First-principles data

* hexagonal TaSi₂ (space group P6₂22, hexagonal), Ni impurity, chemical-potential range limited by precipitation of the pure elements or by vacancies forming spontaneously, without other compounds as competing phases: optB86b-vdW on r2SCAN geometries (remark: not checked against measurements) equilibrium activation energy for diffusion by the interstitial mechanism, relative to its most stable site (Ta-rich limit) 3.61 eV, equilibrium activation energy for diffusion by the interstitial mechanism, relative to its most stable site (Si-rich limit) 2.93 eV
* orthorhombic MoN (space group Pnma, orthorhombic), Ti impurity, chemical-potential range limited by precipitation of the pure elements or by vacancies forming spontaneously, without other compounds as competing phases: r2SCAN (remark: not checked against measurements; the perfect host can distort, which makes this less sure; this route is in doubt) equilibrium activation energy for diffusion by the interstitial mechanism, relative to its most stable site (Mo-rich limit) 9.74 eV, equilibrium activation energy for diffusion by the interstitial mechanism, relative to its most stable site (N-rich limit) 10.76 eV
* cubic HfN (space group Fm-3m, cubic), Ni impurity, chemical-potential range limited by precipitation of the pure elements or by vacancies forming spontaneously, without other compounds as competing phases: r2SCAN (remark: not checked against measurements) equilibrium activation energy for diffusion by the interstitial mechanism, relative to its most stable site (Hf-rich limit) 5.49 eV, equilibrium activation energy for diffusion by the interstitial mechanism, relative to its most stable site (N-rich limit) 5.43 eV
* hexagonal Ti (space group P6₃/mmc, hexagonal), Ag impurity: PBEsol on r2SCAN geometries (remark: the same calculation in r2SCAN missed its lab check) activation energy for interstitial diffusion at equilibrium, referenced to the most stable site 3.03 eV
* hexagonal Zr (space group P6₃/mmc, hexagonal), Si impurity: optB86b-vdW on r2SCAN geometries (remark: the same calculation in r2SCAN missed its lab check) activation energy for interstitial diffusion at equilibrium, referenced to the most stable site 1.88 eV
* tetragonal WSi₂ (space group I4/mmm, tetragonal), Ti impurity, chemical-potential range limited by precipitation of the pure elements or by vacancies forming spontaneously, without other compounds as competing phases: r2SCAN (remark: not checked against measurements; may not be converged with the cell's size; this route is in doubt) equilibrium activation energy for diffusion by the interstitial mechanism, relative to its most stable site (W-rich limit) 8.09 eV, equilibrium activation energy for diffusion by the interstitial mechanism, relative to its most stable site (Si-rich limit) 9.02 eV
* tetragonal Ti₂N (space group P4₂/mnm, tetragonal), Mo impurity, chemical-potential range limited by precipitation of the pure elements or by vacancies forming spontaneously, without other compounds as competing phases: r2SCAN (remark: not checked against measurements; a lower, disordered structure isn't counted; this route is in doubt) equilibrium activation energy for diffusion by the interstitial mechanism, relative to its most stable site (Ti-rich limit) 5.13 eV, equilibrium activation energy for diffusion by the interstitial mechanism, relative to its most stable site (N-rich limit) 7.33 eV
* orthorhombic Mo₂C (space group Pbcn, orthorhombic), W impurity, chemical-potential range limited by precipitation of the pure elements or by vacancies forming spontaneously, without other compounds as competing phases: RPBE on r2SCAN geometries (remark: not checked against measurements; this route is in doubt) equilibrium activation energy for diffusion by the interstitial mechanism, relative to its most stable site (Mo-rich limit) 6.78 eV, equilibrium activation energy for diffusion by the interstitial mechanism, relative to its most stable site (C-rich limit) 7.06 eV